DFT results

## amorphous MgAl2O4, one Ar atom, at one cell's bottleneck, in a ring of 4 Al, 1 Mg and 5 O atoms, centred 1.12 Å from the nearest atom of the undisturbed glass, closest contact Ar to Al 2.24 Å
rev-vdW-DF2 on r2SCAN+rVV10 geometries results
remark: not checked against measurements; a learned potential made the glass; bonds of the glass change; a lower path may be missing
gas permeation barrier, taken as the maximum insertion energy along the easiest path through the glass with respect to the free gas: 4.11 eV
activation energy for diffusion, from the most stable site to the top of the easiest path through the glass: 3.29 eV

## In_Zn-doped MgZnO2 (Pmc2_1, 3.12% of Zn sites, 6.6×10^20 cm^-3), non-SOC calculation, ordered alloy host at its undoped r2SCAN lattice constants, periodic neutral impurity array
LAK on r2SCAN geometries results
remark: the same calculation in HSE06 missed its lab check
optical effective mass along a of the undoped host in the rigid-band approximation at the same electron concentration: 0.432 m₀
Drude optical mass parallel to b for the undoped host bands rigidly filled with the same number of conduction electrons: 0.449 m₀
free-carrier optical mass for light polarised along c (rigid-band host, equal electron concentration): 0.442 m₀

## B monomer on bare ZrN(100)
RPBE results
remark: not checked against measurements; the program warned about an electronic state
energy change on adsorbing an isolated atom on the surface (negative if bound): -4.878 eV

## AlN(10-10), with one OH on each top Al and one H on each top N, after adsorbing 8.6 HCl per nm², 0.93 nm² cell
r2SCAN+rVV10 results
remark: a rebuilt layer, which a real surface needn't reach; the starting surface has a lower form
change in vacuum level on surface modification, aligned to the potential in the slab interior: 0.64 eV